r2SCAN+rVV10 gives AgZnBSe3 (space group I-4) a V/N of 20 A^3/atom. PBEsol gives FeCaN (space group P42/mmc) a V/N of 15 A^3/atom. r2SCAN+rVV10 predicts that Mo2SiO7 (space group P21) has a V/N of 13 A^3/atom. r²SCAN gives Ta2In2O5 (space group C2/m) a V/N of 22 A^3/atom. r2SCAN+rVV10 predicts that Sn3AlInN4 (space group P3m1) has a V/N of 17 A^3/atom. r2SCAN+rVV10 gives Ni2K3SbO6 (space group C2/m) a V/N of 13 A^3/atom. r²SCAN predicts that ZnZr2 (space group I4/mmm) has a V/N of 20 A^3/atom. r2SCAN+rVV10 gives PtAgSe2 (space group I41/amd) a V/N of 20 A^3/atom. r²SCAN gives TiCa3O5 (space group C2/m) a V/N of 14 A^3/atom. HSE06+D3 gives TaYF8 (space group P21) a V/N of 17 A^3/atom. r²SCAN gives PtHf4Si5 (space group P21/m) a V/N of 17 A^3/atom. r²SCAN gives IrCr6ScTe12 (space group P-31m) a V/N of 26 A^3/atom.